Formula	Symmetry	Theory	F_vib including zero-point energy at 50 K [meV per atom]	F_vib including zero-point energy at 100 K [meV per atom]	F_vib including zero-point energy at 200 K [meV per atom]	F_vib including zero-point energy at 298 K [meV per atom]	F_vib including zero-point energy at 600 K [meV per atom]	F_vib including zero-point energy at 1000 K [meV per atom]
BaSb₂O₄	C2/m, No. 12	r²SCAN+rVV10	52	48	33	8	-105	-311
Ca2BiAlO6	P21/c	r²SCAN	64	63	54	39	-46	-215